{"compound": "Bi3AsO7", "space_group": "#2", "method": "r2SCAN", "avg. Bader vol. (Bi) [Å3]": 19.1, "avg. Bader vol. (As) [Å3]": 6.2, "avg. Bader vol. (O) [Å3]": 13.3}
{"compound": "LiUI4Br2", "space_group": "#12", "method": "r²SCAN+rVV10", "avg. Bader vol. (Li) [Å3]": 3.9, "avg. Bader vol. (U) [Å3]": 19.7, "avg. Bader vol. (I) [Å3]": 49.2, "avg. Bader vol. (Br) [Å3]": 39.5}
{"compound": "Cs2U2O7", "space_group": "#12", "method": "r2SCAN", "avg. Bader vol. (Cs) [Å3]": 35.0, "avg. Bader vol. (U) [Å3]": 15.2, "avg. Bader vol. (O) [Å3]": 16.8}
{"compound": "Rb2LiLuBr6", "space_group": "Fm-3m", "method": "r²SCAN+rVV10", "avg. Bader vol. (Rb) [Å3]": 30.2, "avg. Bader vol. (Li) [Å3]": 3.8, "avg. Bader vol. (Lu) [Å3]": 13.7, "avg. Bader vol. (Br) [Å3]": 39.0}
{"compound": "Y3Ni8In", "space_group": "R3m", "method": "r2SCAN", "avg. Bader vol. (Y) [Å3]": 14.1, "avg. Bader vol. (Ni) [Å3]": 14.4, "avg. Bader vol. (In) [Å3]": 18.2}
{"compound": "K2AgUCl8", "space_group": "P2/m", "method": "r²SCAN+U", "avg. Bader vol. (K) [Å3]": 22.5, "avg. Bader vol. (Ag) [Å3]": 26.6, "avg. Bader vol. (U) [Å3]": 17.4, "avg. Bader vol. (Cl) [Å3]": 35.6}
{"compound": "Y2Pd6P3", "space_group": "#189", "method": "r2SCAN", "avg. Bader vol. (Y) [Å3]": 14.8, "avg. Bader vol. (Pd) [Å3]": 18.0, "avg. Bader vol. (P) [Å3]": 16.6}
{"compound": "ordered In0.5Al0.5Se", "space_group": "#2", "method": "r²SCAN+rVV10", "avg. Bader vol. (In) [Å3]": 27.7, "avg. Bader vol. (Al) [Å3]": 6.1, "avg. Bader vol. (Se) [Å3]": 36.6}
{"compound": "C7H4BrN3O2", "space_group": "#14", "method": "r²SCAN+rVV10", "avg. Bader vol. (C) [Å3]": 9.3, "avg. Bader vol. (H) [Å3]": 4.4, "avg. Bader vol. (O) [Å3]": 16.3, "avg. Bader vol. (N) [Å3]": 15.0, "avg. Bader vol. (Br) [Å3]": 34.2}
{"compound": "vendidaite (Al2(SO4)(OH)3Cl·6H2O)", "method": "r²SCAN+rVV10", "avg. Bader vol. (Al) [Å3]": 3.2, "avg. Bader vol. (H) [Å3]": 1.7, "avg. Bader vol. (S) [Å3]": 3.6, "avg. Bader vol. (Cl) [Å3]": 31.7, "avg. Bader vol. (O) [Å3]": 16.3}
{"compound": "LaMnGeO5", "space_group": "#2", "method": "r²SCAN+U", "avg. Bader vol. (La) [Å3]": 17.9, "avg. Bader vol. (Mn) [Å3]": 8.1, "avg. Bader vol. (Ge) [Å3]": 7.8, "avg. Bader vol. (O) [Å3]": 13.6}
{"compound": "CsInI4", "space_group": "P21/c", "method": "r²SCAN+rVV10", "avg. Bader vol. (Cs) [Å3]": 42.8, "avg. Bader vol. (In) [Å3]": 21.6, "avg. Bader vol. (I) [Å3]": 52.0}
{"compound": "Zr4Co3", "space_group": "#12", "method": "r2SCAN", "avg. Bader vol. (Zr) [Å3]": 17.0, "avg. Bader vol. (Co) [Å3]": 19.5}
{"compound": "Sc5NiPd2", "space_group": "#55", "method": "r2SCAN", "avg. Bader vol. (Sc) [Å3]": 12.5, "avg. Bader vol. (Ni) [Å3]": 28.9, "avg. Bader vol. (Pd) [Å3]": 30.8}
{"compound": "As2SeS2", "space_group": "P21/c", "method": "r²SCAN+rVV10", "avg. Bader vol. (As) [Å3]": 19.7, "avg. Bader vol. (Se) [Å3]": 27.3, "avg. Bader vol. (S) [Å3]": 26.9}
{"compound": "Hf3Zr2In", "space_group": "Cmmm", "method": "r2SCAN", "avg. Bader vol. (Hf) [Å3]": 22.3, "avg. Bader vol. (Zr) [Å3]": 19.7, "avg. Bader vol. (In) [Å3]": 27.5}
{"compound": "RbLiWS4", "space_group": "#11", "method": "r²SCAN+rVV10", "avg. Bader vol. (Rb) [Å3]": 28.4, "avg. Bader vol. (Li) [Å3]": 3.9, "avg. Bader vol. (W) [Å3]": 15.0, "avg. Bader vol. (S) [Å3]": 34.6}
{"compound": "RbNaFe2Br8", "space_group": "#12", "method": "r²SCAN+U+rVV10", "avg. Bader vol. (Rb) [Å3]": 30.4, "avg. Bader vol. (Na) [Å3]": 9.6, "avg. Bader vol. (Fe) [Å3]": 12.4, "avg. Bader vol. (Br) [Å3]": 40.8}
{"compound": "CaCuScTe3", "space_group": "#62", "method": "r²SCAN+rVV10", "avg. Bader vol. (Ca) [Å3]": 15.0, "avg. Bader vol. (Cu) [Å3]": 15.3, "avg. Bader vol. (Sc) [Å3]": 11.8, "avg. Bader vol. (Te) [Å3]": 38.5}
{"compound": "VWPt2", "space_group": "#65", "method": "r2SCAN", "avg. Bader vol. (V) [Å3]": 9.8, "avg. Bader vol. (W) [Å3]": 14.0, "avg. Bader vol. (Pt) [Å3]": 17.7}
{"compound": "Pd2Cu2Au", "space_group": "C2/m", "method": "r2SCAN", "avg. Bader vol. (Pd) [Å3]": 15.4, "avg. Bader vol. (Cu) [Å3]": 11.2, "avg. Bader vol. (Au) [Å3]": 17.6}
{"compound": "Cs2PbI3Cl", "space_group": "Immm", "method": "r²SCAN+rVV10", "avg. Bader vol. (Cs) [Å3]": 43.2, "avg. Bader vol. (Pb) [Å3]": 24.4, "avg. Bader vol. (I) [Å3]": 57.9, "avg. Bader vol. (Cl) [Å3]": 36.4}
{"compound": "Sr2Co2Ge2N", "space_group": "C2/m", "method": "r2SCAN", "avg. Bader vol. (Sr) [Å3]": 18.4, "avg. Bader vol. (Co) [Å3]": 14.6, "avg. Bader vol. (Ge) [Å3]": 25.7, "avg. Bader vol. (N) [Å3]": 14.2}
{"compound": "Pt3Bi5Te", "space_group": "P2/m", "method": "r²SCAN+rVV10", "avg. Bader vol. (Pt) [Å3]": 23.9, "avg. Bader vol. (Bi) [Å3]": 27.3, "avg. Bader vol. (Te) [Å3]": 28.2}
{"compound": "Zr3Cu4Al2", "space_group": "#12", "method": "r2SCAN", "avg. Bader vol. (Zr) [Å3]": 15.1, "avg. Bader vol. (Cu) [Å3]": 19.2, "avg. Bader vol. (Al) [Å3]": 12.9}
{"compound": "Li2ZnF4", "space_group": "#12", "method": "r2SCAN", "avg. Bader vol. (Li) [Å3]": 3.0, "avg. Bader vol. (Zn) [Å3]": 8.8, "avg. Bader vol. (F) [Å3]": 15.7}
{"compound": "Ba2MnS3", "space_group": "#63", "method": "r²SCAN+rVV10", "avg. Bader vol. (Ba) [Å3]": 27.8, "avg. Bader vol. (Mn) [Å3]": 14.1, "avg. Bader vol. (S) [Å3]": 35.2}
{"compound": "Sr3Cu4Si4", "space_group": "#71", "method": "r2SCAN", "avg. Bader vol. (Sr) [Å3]": 18.3, "avg. Bader vol. (Cu) [Å3]": 18.0, "avg. Bader vol. (Si) [Å3]": 23.1}
{"compound": "C12H11N3O5", "space_group": "#4", "method": "r²SCAN+rVV10", "avg. Bader vol. (C) [Å3]": 9.6, "avg. Bader vol. (H) [Å3]": 4.8, "avg. Bader vol. (O) [Å3]": 16.2, "avg. Bader vol. (N) [Å3]": 12.0}
{"compound": "FeAu3O6", "space_group": "C2/m", "method": "r²SCAN+U", "avg. Bader vol. (Fe) [Å3]": 7.7, "avg. Bader vol. (Au) [Å3]": 17.7, "avg. Bader vol. (O) [Å3]": 11.5}
{"compound": "Cs3K2OsO6", "space_group": "#12", "method": "r2SCAN", "avg. Bader vol. (Cs) [Å3]": 31.4, "avg. Bader vol. (K) [Å3]": 19.3, "avg. Bader vol. (Os) [Å3]": 9.8, "avg. Bader vol. (O) [Å3]": 15.2}
{"compound": "LiP", "space_group": "#19", "method": "r2SCAN", "avg. Bader vol. (Li) [Å3]": 3.7, "avg. Bader vol. (P) [Å3]": 28.3}